{"formula": "SnAg2SrGe", "sg": "No. 107", "xc": "DFT (r2SCAN)", "mean atoms-in-molecules (AIM) charge on Sr [e]": 1.41, "mean atoms-in-molecules (AIM) charge on Ag [e]": -0.32, "mean atoms-in-molecules (AIM) charge on Sn [e]": -0.27, "mean atoms-in-molecules (AIM) charge on Ge [e]": -0.51}
{"formula": "Al2PmNdO6", "sg": "No. 44", "xc": "hybrid DFT (HSE06)", "remark": "4f levels left out", "calculated VBM–CBM gap [eV]": 5.29}
{"formula": "Sn2InSr2", "sg": "No. 12", "xc": "DFT (r2SCAN)", "mean Bader atomic volume of strontium [Å³]": 22.3, "mean Bader atomic volume of indium [Å³]": 31.3, "mean Bader atomic volume of tin [Å³]": 43.0}
{"formula": "SrAg3Au", "sg": "Cmcm", "xc": "DFT (r2SCAN)", "main component Vzz of the EFG tensor at Sr [×10²¹ V/m²]": 3.38, "EFG asymmetry parameter η at the Sr site": 0.00, "absolute value of the nuclear quadrupole coupling constant of strontium [MHz]": 24.9, "max. NQR freq. (Sr) [MHz]": 4.15}
{"formula": "Ca2PdGa12", "sg": "P4/mmm", "xc": "DFT (r2SCAN)", "ratio of absorption cross-section to particle volume for a small sphere suspended in water at wavelengths of 400 to 700 nm [μm²/μm³]": 10, "ratio of absorption cross-section to particle volume for a small sphere suspended in water at wavelengths of 700 to 1350 nm [μm²/μm³]": 4.4}
{"formula": "C15H11NO2", "sg": "No. 2", "xc": "r²SCAN+rVV10", "per-atom electron population of the occupied C(2p) states": 2.7, "DOS-weighted average of E − E_VBM over occupied C 2p states [eV]": -4.49, "per-atom electron population of the occupied H(1s) states": 0.7, "DOS-weighted average of E − E_VBM over occupied H 1s states [eV]": -5.23, "per-atom electron population of the occupied O(2p) states": 4.6, "DOS-weighted average of E − E_VBM over occupied O 2p states [eV]": -3.30}
{"formula": "Sr2Pt4Zn3Ga", "sg": "P-4m2", "xc": "DFT (r2SCAN)", "ρλ along the worst axis [×10⁻¹⁶ Ω m²]": 29.6}
{"formula": "Cs2MnFeC6N6", "sg": "No. 225", "xc": "DFT (r2SCAN)", "calculated VBM–CBM gap [eV]": 2.93}